At the HSE06 (partly with r2SCAN force constants) + T-matrix and Boltzmann transport level, Ga on Si's site in beta-Si3N4 in P63/m (charge -1, no free-carrier scattering, 1e20 defects/cm³, averaged over directions) (remark: the same calculation in r2SCAN missed its lab check on dopants that give free carriers; the defect's scattering is probably a little low; this method makes the pure crystal's conductivity far too high) shows an added thermal resistivity at 300 K of 5.8 m K/kW.